DFT results

Crystal  Symmetry  System  Functional  Remark  Result
GaGeP  P3m1, trigonal  +1.5% [0001]/[11-20] shear strain  MS-PBEl  -  E(ε) − E(0) -0.452 meV/atom; tangential stress 0.699 GPa
Sr2AlNbO6 (strontium aluminum niobate)  Fm-3m, cubic  +1.6% uniaxial deformation along [110], cell otherwise fixed  r2SCAN+D3(BJ)-ATM  -  E(ε) − E(0) 3.204 meV/atom; uniaxial stress σ (positive in tension) 5.377 GPa
Ba2HFI2  P-4m2, tetragonal  uniaxial strain ε = +0.8% along [110]  GGA-PBEsol  -  E(ε) − E(0) 0.275 meV/atom; uniaxial stress σ (positive in tension) 0.398 GPa
AlSrNaH6  F-43m, cubic  +3% [001]/[110] shear strain  r2SCAN+D4  -  E(ε) − E(0) 0.855 meV/atom; tangential stress 0.824 GPa
InAuRa2O4  P4/mmm, tetragonal  +0.75% equibiaxial strain in (110)  PET-MAD-S 1.6 (machine-learned potential)  -  E(ε) − E(0) 1.005 meV/atom; average in-plane stress (σxx + σyy)/2 (tensile > 0) 1.116 GPa
pyrite-type lead dioxide  -  +1.5% [110]/[001] shear strain  GGA-PBEsol  -  E(ε) − E(0) 0.613 meV/atom; tangential stress 1.016 GPa
BiCaAsO6  P312, trigonal  +0.5% equibiaxial strain in (11-20)  r2SCAN meta-GGA  -  E(ε) − E(0) 0.340 meV/atom; average in-plane stress (σxx + σyy)/2 (tensile > 0) 0.828 GPa
AlNiCoNb  F-43m, cubic  uniaxial strain ε = -1% along [111]  HSE06 hybrid DFT  doubtful  E(ε) − E(0) 1.348 meV/atom; uniaxial stress σ (positive in tension) -3.255 GPa
GaIn3N2As2  Cm, monoclinic  +0.5% equibiaxial strain in (010)  GGA-PBEsol  -  E(ε) − E(0) 0.532 meV/atom; average in-plane stress (σxx + σyy)/2 (tensile > 0) 0.862 GPa
InSbS4  P2/m, monoclinic  uniaxial strain ε = -0.5% along [010]  MACE-MPA-0+D3(BJ) (machine-learned potential)  doubtful: it relaxed to a cell whose proportions differ from the given one's by over 8%  E(ε) − E(0) 0.166 meV/atom; uniaxial stress σ (positive in tension) -0.496 GPa
CdHg5S4Te2  P3m1  +3% uniaxial strain along [11-20]  GGA-PBEsol  -  E(ε) − E(0) 3.226 meV/atom; uniaxial stress σ (positive in tension) 1.208 GPa
Ge2Si  Imm2  -3% uniaxial strain along [001]  GGA-PBEsol  -  E(ε) − E(0) 6.219 meV/atom; uniaxial stress σ (positive in tension) -2.945 GPa